First-principles data

formula; symmetry; theory; remark; net magnetization [μ_B/atom]
Ca2Pt2Sn; C2/c; r2SCAN+rVV10; -; 0.00
Ba24Sr7PrO32; R3m; r2SCAN0; 4f moments left out; 0.00
Au3Pb2; Fdd2; r2SCAN+rVV10; -; 0.00
Sr9Sn3N2; P-3m1; r2SCAN; -; 0.06
Fe2GeO5; P-1; r2SCANh; -; 0.00
Ag8Cu8Hg8Ge7MoS32; I-4; r2SCAN; the magnetic order is undecided; 0.03
Ca5Zn3; I4/mcm; r2SCAN; -; 0.05
ilmenite CoTiO3; -; HSE06; -; 0.00